Calculated properties

rutile TiO₂, (110) film strained 25% of the way to the lattice of SnO2, space group Ima2, the ideal rutile cell's axes a ≤ b by DFT-PBEsol (remark: the same calculation in PBEsol on the r2SCAN+rVV10 structure missed its lab check) → optical permittivity along a 7.18, optical permittivity along b 7.18, optical permittivity along c 8.27
gas-phase reaction SbH2Cl → SbH + HCl by transition-state theory on CCSD(T)//ωB97M-V (remark: not checked against measurements; the products need a change of spin) → log10 of the high-pressure rate constant in s⁻¹ (200 °C) -9.0, log10 of the high-pressure rate constant in s⁻¹ (300 °C) -5.0, log10 of the high-pressure rate constant in s⁻¹ (400 °C) -2.2
amorphous Si3N4 with 4.3 NH2 and 4.3 NH per nm², carrying the product of Ru(chd)(CO)3 → Ru(chd)(CO)2* + CO, reaction Ru(chd)(CO)2* + H2 → Ru(chd)(CO)(H2)* + CO (with the co-reactant's H-H bond parted), 1.16 nm² cell by optB88-vdW//r2SCAN+rVV10 (remark: not checked against measurements; its edge-sharing tetrahedra may be unusually reactive; one patch of a glass that a learned potential made; the slab has a lower form) → reaction energy (from the separated reactants to the adsorbed products) 1.12 eV, reaction energy (from the separated reactants to the separated products) 1.46 eV, desorption energy of the gaseous product 0.33 eV
gas-phase dissociative ionization e⁻ + Si(vinyl)Cl3 → SiCl3⁺ + C2H3 + 2 e⁻ by B2GP-PLYP-D3(BJ)//ωB97X-D3(BJ) (remark: not checked against measurements) → thermochemical threshold energy at 0 K 12.11 eV
SiCl₃I* -> SiCl₃* + I* on RhSi(011) with the MnP structure, Si-terminated, in the b < a < c setting by RPBE//rev-vdW-DF2 (remark: not checked against measurements) → reaction energy (each species adsorbed separately) -0.79 eV
InGaZnO₄ in the amorphous state, In atom (with a share of the trapped electrons; neighbours O at 2.18, 2.27, 2.35 and 2.41 Å; nearest metal Zn at 2.74 Å; 1.62 Å from the defect) at an O vacancy (charge 0; the missing O was bonded to 1 In and 3 Zn; nearest metals In at 1.6 Å, Zn at 1.8 Å, Zn at 2.2 Å, Zn at 2.6 Å and In at 3.2 Å) by LAK on r2SCAN geometries (remark: such values missed their lab check, which had only other elements; a learned potential made the glass) → quadrupole coupling C_Q of ¹¹⁵In -126 MHz, field-gradient asymmetry η 0.60
clean Si(001)-(2×1), reaction SiH2Cl2(g) → SiHCl2* + H* (dissociative adsorption; SiHCl2 goes to the C atom and H to the Si atom) at the two atoms of one dimer (bare Si and bare C), surface supercell of 2.36 nm² by r2SCAN+rVV10 (remark: not checked against measurements) → adsorption energy before reaction (negative if bound) -0.51 eV, reaction energy (from the separated reactants to the product) -2.59 eV
gas-phase formation of CoH(CO)₃ and AlH₂(CH₂CHCH₂) from Co(CH₂CHCH₂)(CO)₃ and AlH₃ via ligand exchange by ωB97X-D3(BJ) → reaction entropy at 298 K and 1 bar 45.2 J/(mol K), zero-point contribution to the reaction enthalpy -0.5 kJ/mol
rhombohedral Bi₂Te₃ (R3̄m), F at an interstitial site (Fᵢ) by DD-RSH-CAM → distance from the F atom to its nearest neighbour, Bi (charge +1) 2.24 Å
corundum-type Ga₂O₃, Mg incorporated on the Ga sublattice (Mg_Ga), q = -1, w/o free-carrier scattering, directional avg. by r2SCAN + T-matrix and Boltzmann transport (remark: this method missed its lab check on dopants that give free carriers; the defect's scattering is probably a little low) → threshold defect concentration (lowering the lattice thermal conductivity at 300 K by 10%) 3.8e+20 cm⁻³
polar orthorhombic (Pca21) Hf₀.₅Zr₀.₅O₂ with Sc on 3.12% of the cation sites and P on 3.12% of the cation sites, zero external stress, one Hf₁₅Zr₁₅ScPO₆₄ SQS supercell, one domain, index 1 for the long axis and 3 for the polar axis, pointing along P relative to fluorite by DFT-HSE06 (remark: not checked against measurements) → piezoelectric constant e33 -1.26 C/m², piezoelectric constant e31 -2.12 C/m², piezoelectric constant e32 -1.65 C/m², piezoelectric constant e15 -0.30 C/m², piezoelectric constant e24 0.54 C/m²
the reaction Al(C2H5)3Cl* → Al(C2H5)2Cl* + C2H5* on Al-terminated Al3Ti(110) by harmonic transition-state theory on optB88-vdW//rev-vdW-DF2 (remark: the same calculation in rev-vdW-DF2 missed its lab check on barriers; an earlier saddle may be higher; only an estimate, as no saddle converged; further bonds break past the saddle) → log10 of the forward rate constant in s⁻¹ (200 °C) 9.9, log10 of the forward rate constant in s⁻¹ (300 °C) 10.4, log10 of the forward rate constant in s⁻¹ (400 °C) 10.7, log10 of the backward rate constant in s⁻¹ (300 °C, per site at unit coverages) 8.1
Cl at the Σ3 (111)[1-10] symmetric tilt grain boundary in fcc Rh, one solute atom per 0.75 nm² by RPBE (remark: only its sign in r2SCAN was checked against measurements) → Rice-Wang change in the work of separation per solute atom (negative if embrittling) (solute left where the cleavage finds it) -3.59 eV
gas-phase dissociative electron attachment e⁻ + MeNHNH2 → CH3NHNH + H⁻, parent molecule: methylhydrazine by r2SCAN-D4//ωB97X-D3(BJ) (remark: not checked against measurements) → thermochemical threshold energy at 0 K 2.50 eV
TiO₂/HfO₂ superlattice (rutile phase, (100) stacking), 2/2 cation-layer stacking, stress-free Pc structure by DFT-PBEsol (remark: not checked against measurements) → lowest zone-center optical phonon (24-atom cell, no LO-TO splitting) 76 cm-1, highest zone-center optical phonon (24-atom cell, no LO-TO splitting) 813 cm-1
amorphous In-Ga-Zn oxide (In:Ga:Zn = 1:1:2), Zn atom (bonded to 4 O at 1.92 to 1.97 Å), defect-free, quenched sample 5 by HSE06 on r2SCAN geometries (remark: such values missed their lab check; a learned potential made the glass) → quadrupole coupling C_Q of ⁶⁷Zn 24.8 MHz